| Compound | Case | Method | Remark | Adsorption-induced deformation energy of the surface [eV] | Adsorbate contribution to the deformation energy [eV] | Interaction energy of the deformed adsorbate and surface [eV] | ΔEc,nl on adsorption (nonlocal dispersion term) [eV] | Change in zero-point energy upon adsorption [eV] | Largest harmonic wavenumber of the adsorbed species [1/cm] |
|---|---|---|---|---|---|---|---|---|---|
| NO adsorbed on Ge(100)-(2×1), with one Cl on each dimer atom | coverage 0.78 per nm², intact | r²SCAN+rVV10 | at best metastable, as a reacted form is lower in r2SCAN+rVV10 | 0.10 | 0.00 | -0.25 | -0.19 | 0.04 | 1888 |